First-principles data

1. InGaAs (37.5% In)/InAlAs (37.5% In) interface, coherently strained to (001)-oriented In₀.₃₇₅Ga₀.₆₂₅As: HSE06 + SOC Ec(In₀.₃₇₅Al₀.₆₂₅As) - Ec(In₀.₃₇₅Ga₀.₆₂₅As) 0.664 eV, Ev(In₀.₃₇₅Ga₀.₆₂₅As) - Ev(In₀.₃₇₅Al₀.₆₂₅As) 0.324 eV, calculated Eg(In₀.₃₇₅Ga₀.₆₂₅As) 0.743 eV, calculated Eg(In₀.₃₇₅Al₀.₆₂₅As) 1.73 eV
2. BaHI(001)/Sc₂O₃(100) heterojunction: r2SCAN+rVV10 with HSE06 band edges Ev(BaHI) - Ev(Sc₂O₃) 1.63 eV, Ec(BaHI) - Ec(Sc₂O₃) -0.562 eV
3. LiO(101̄0)/Cu₂CdGeS₄(010) heterojunction: r2SCAN+rVV10 with HSE06 band edges Ev(LiO) - Ev(Cu₂CdGeS₄) 0.675 eV, Ec(LiO) - Ec(Cu₂CdGeS₄) 3.34 eV
4. Pt(100) grown on YNiSb(100): r2SCAN+rVV10 minimum interfacial distance 2.46 Å, interface dipole 2.18 eV
5. R-3m MgCN2(01-12) on Pnma SrCaSn(100): r2SCAN+rVV10 work of separation (WoS) 0.636 J/m², minimum interfacial distance 2.54 Å, interface dipole 0.0189 eV
6. Au(110)/Bi₄Si₃O₁₂(110) interface: r2SCAN+rVV10 with HSE06 band edges (remark: this method failed a lab check: a barrier's change between two metals on one substrate) n-type SBH 2.14 eV, p-type SBH 2.70 eV
7. Fe(110)/MgB₇(010) interface: r2SCAN+rVV10 with HSE06 band edges (remark: this method failed a lab check: a barrier's change between two metals on one substrate) n-type SBH 1.05 eV, p-type SBH 1.10 eV
8. Tm(101̄0) grown on BaTe(100): r2SCAN+rVV10 (remark: this method failed a lab check: work of separation) work of separation (WoS) 0.831 J/m²